hybrid DFT (HSE06) predicts that C<sub>15</sub>H<sub>18</sub>N<sub>2</sub>O<sub>3</sub> (P-1) has a calculated E<sub>g</sub> of 2.9 eV. r2SCAN+SOC gives MgZn(SO4)2 (P21/c) a magnitude of the valence-band spin splitting of 0.00 meV, a k-linear spin-splitting coefficient of the valence band of 0.00 eV Å, a SOC-induced conduction-band spin splitting of 0.00 meV and a linear spin-splitting coefficient of the conduction band of 0.00 eV Å. DFT (r2SCAN) gives CsKLiH<sub>3</sub> (P2<sub>1</sub>/m) an E<sub>hull</sub> of 55 meV per atom, a cohesive energy of the solid of 1.98 eV/atom and a crystallographic density D<sub>x</sub> of 2.14 g/cm^3. DFT (r2SCAN) gives Mn<sub>2</sub>Pt<sub>3</sub>Cu (Pmmm) a compression modulus of 190 GPa. DFT (r2SCAN) predicts that ordered Hf<sub>0.5</sub>Ti<sub>1.5</sub>N (C2/m) has a shortest Ti–N bond length of 2.02 angstrom and a shortest Hf–N bond length of 2.18 angstrom. hybrid DFT (HSE06) gives LiSnVCl<sub>6</sub> (P-31c) a calculated smallest direct band-gap energy E<sub>g</sub>,dir of 2.14 eV and a calculated energy gap including spin-orbit interaction of 2.14 eV. r2SCAN+rVV10 gives Ca<sub>6</sub>Te<sub>5</sub> (C2/m) a band gap pressure coefficient of -1.1 meV/GPa, a calculated V(dE_g/dV) of 0.04 eV, a calculated direct band gap deformation potential ∂E<sub>g</sub>,dir/∂ln V of 0.07 eV and a K of 35.7 GPa. DFT (r2SCAN) predicts that Pd<sub>8</sub>AgTe<sub>2</sub> (C2/m) has a reflectance at 450 nm of 57 %, a reflectance at 550 nm of 59 %, a reflectance at 633 nm of 62 % and a reflectance at 650 nm of 62 %. DFT (r2SCAN) predicts that CaLa<sub>2</sub>Pd<sub>4</sub>As<sub>4</sub> (Pmmm) has a shortest Pd–As bond length of 2.44 angstrom, a shortest Ca–Pd bond length of 3.16 angstrom and a shortest La–As bond length of 3.19 angstrom. r2SCAN+rVV10 gives Ba<sub>3</sub>Bi<sub>2</sub>Te<sub>2</sub>S<sub>4</sub> (R-3m) a V/N of 32 Å³ per atom. r2SCAN+U shifted to the HSE06 gap predicts that AcGeMoO<sub>6</sub> (P312) has a static refractive index n(0) of 2.11, a high-frequency dielectric constant of 4.44, a refractive index at a wavelength of 589 nm of 2.22, a long-wavelength birefringence of 0.061, a birefringence Δn at 589 nm of 0.129 and a threshold energy for direct absorption of 1 per micrometer of 2.25 eV. DFT (r2SCAN) predicts that Ni<sub>3</sub>Ge<sub>2</sub> (Pmma) has a V/N of 13 Å³ per atom.